formula  system  method  remark  result
O vacancy near the interface of an amorphous Al₂O₃ layer on a WSe₂ monolayer  at a depth of 1.7 Å in amorphous Al₂O₃ from interface 1, 3-fold coordinated by Al  HSE06+D3(BJ)  one site in one model; a metastable level; not converged with the cell's size; a lower structure may be missing; this method missed its lab check  transition level above valence band of monolayer WSe2 (+2/+1) 0.37 eV; transition level below conduction band of monolayer WSe2 (+2/+1) 1.38 eV; transition level above valence band of amorphous Al2O3 (+2/+1) 2.75 eV; transition level below conduction band of amorphous Al2O3 (+2/+1) 2.68 eV
V_Se near the h-BN/1L-WSe₂ interface  distance to interface 1 = 1.6 Å, in 1L-WSe₂  HSE06+D3(BJ)  one site in one model; includes a wider rearrangement of the stack; this method missed its lab check  transition level above valence band of monolayer WSe2 (0/-1) 1.26 eV
a W vacancy near the interface of amorphous HfO2 on monolayer WSe2  3.2 Å into the monolayer WSe2 from interface 1, at a site bonded to 6 Se  HISS  one site in one model; a metastable level in HSE06; the carrier is trapped on other atoms nearby; the defect moves or rebonds away from this site; the same calculation in HSE06 missed its lab check  transition level above valence band of monolayer WSe2 (+1/0) 0.79 eV; transition level above valence band of monolayer WSe2 (0/-1) 0.55 eV